1. monoclinic caesium uranyl chloride [No. 12], at T = 300 K: r²SCAN+rVV10 wavenumber below which vibrational modes carry 90% of the heat current 253 1/cm
2. trigonal Ca2Mg(CO3)3 [No. 159], at T = 300 K: r2SCAN meta-GGA wavenumber below which vibrational modes carry 90% of the heat current 192 1/cm